DFT results

Calculations on rock-salt SrO with DFT (PBEsol) yield a stiffness matrix element C44 of 53.95 GPa, a polycrystalline Poisson's ratio ν (Hill average) of 0.238, an isotropic aggregate V$_{P}$ of 5.834 km/s, a v$_{t}$ (polycrystal) of 3.420 km/s and an elastic Debye temperature θ$_{D}$ of 439.7 K. As measured, SrO (Fm-3m) has a C44 of 59 GPa (cubic, single crystal, 300 K), a Poisson's ratio of 0.21 (cubic, polycrystal, 293 K), a longitudinal speed of sound of 5.771 km/s (rock salt, single crystal, 298 K, Hill average from single-crystal constants, ultrasonic pulse), a transverse speed of sound of 3.49 km/s (240 K, Hill average of single-crystal elastic constants) and a Debye temperature of 437.8 K (rock salt, 298 K, from elastic constants, Hill average of single-crystal elastic constants, ultrasonic pulse).
With PET-OMAD-S (machine-learned potential), we obtain for KLaO$_{2}$ (space group R$\bar{3}$m, rhombohedral) a stiffness matrix element C44 of 45.63 GPa, a polycrystalline Poisson's ratio ν (Hill average) of 0.212, an isotropic aggregate V$_{P}$ of 6.273 km/s, a v$_{t}$ (polycrystal) of 3.792 km/s and an elastic Debye temperature θ$_{D}$ of 476.4 K.
With EAM (force field), we obtain for Ag$_{2}$CuTi (space group P3m1, trigonal) a stiffness matrix element C44 of 29.50 GPa, a polycrystalline Poisson's ratio ν (Hill average) of 0.359, an isotropic aggregate V$_{P}$ of 4.281 km/s, a v$_{t}$ (polycrystal) of 2.005 km/s and an elastic Debye temperature θ$_{D}$ of 264.8 K.
With PET-OMAD-S (machine-learned potential), we obtain for SrHCl (space group P4/nmm, tetragonal) a stiffness matrix element C44 of 27.79 GPa, a polycrystalline Poisson's ratio ν (Hill average) of 0.255, an isotropic aggregate V$_{P}$ of 4.514 km/s, a v$_{t}$ (polycrystal) of 2.588 km/s and an elastic Debye temperature θ$_{D}$ of 322.1 K.
With DFT (PBEsol), we obtain for CsCl-type PdCa a stiffness matrix element C44 of 30.20 GPa, a Drude plasma energy ħω_p averaged over directions of 4.727 eV, a direction-averaged ρλ of 16.48 10⁻¹⁶ Ω m², a polycrystalline Poisson's ratio ν (Hill average) of 0.350, an isotropic aggregate V$_{P}$ of 3.947 km/s and a v$_{t}$ (polycrystal) of 1.896 km/s.
Calculations on In2PAs (space group P-4m2) with DFT (PBEsol) yield a stiffness matrix element C44 of 38.21 GPa, a polycrystalline Poisson's ratio ν (Hill average) of 0.296, an empirically estimated Vickers hardness of 4.339 GPa, an isotropic aggregate V$_{P}$ of 4.362 km/s, a v$_{t}$ (polycrystal) of 2.348 km/s and an elastic Debye temperature θ$_{D}$ of 261.0 K.
With MACE-MPA-0 (machine-learned potential), we obtain for ZrVC$_{2}$ (space group R3m, rhombohedral) a stiffness matrix element C44 of 46.84 GPa, a polycrystalline Poisson's ratio ν (Hill average) of 0.369, an isotropic aggregate V$_{P}$ of 7.077 km/s, a v$_{t}$ (polycrystal) of 3.221 km/s and an elastic Debye temperature θ$_{D}$ of 450.1 K.
With DFT (PBEsol), we obtain for delafossite CuInO$_{2}$ (space group R$\bar{3}$m, rhombohedral) a stiffness matrix element C44 of 17.54 GPa, a polycrystalline Poisson's ratio ν (Hill average) of 0.376, an isotropic aggregate V$_{P}$ of 5.371 km/s, a v$_{t}$ (polycrystal) of 2.394 km/s and an elastic Debye temperature θ$_{D}$ of 336.2 K.
Calculations on LiMgAgSn (space group F$\bar{4}$3m, cubic) with DFT (PBEsol) yield a stiffness matrix element C44 of 46.66 GPa and a polycrystalline Poisson's ratio ν (Hill average) of 0.351.
Calculations on RhCuAl$_{2}$ (space group P3m1, trigonal) with PET-MAD-S 1.6 (machine-learned potential) yield a stiffness matrix element C44 of 52.60 GPa, a polycrystalline Poisson's ratio ν (Hill average) of 0.294, an isotropic aggregate V$_{P}$ of 5.548 km/s, a v$_{t}$ (polycrystal) of 2.994 km/s and an elastic Debye temperature θ$_{D}$ of 413.2 K.
Calculations on Sb$_{2}$AlP$_{3}$ (space group I$\bar{4}$m2, tetragonal) with PET-OMat-S (machine-learned potential) yield a stiffness matrix element C44 of 3.83 GPa and a polycrystalline Poisson's ratio ν (Hill average) of 0.404.
With PET-OMAD-S (machine-learned potential), we obtain for CaBGeH (space group P3m1, trigonal) a stiffness matrix element C44 of 59.93 GPa, a polycrystalline Poisson's ratio ν (Hill average) of 0.142, an isotropic aggregate V$_{P}$ of 6.754 km/s, a v$_{t}$ (polycrystal) of 4.364 km/s and an elastic Debye temperature θ$_{D}$ of 608.4 K.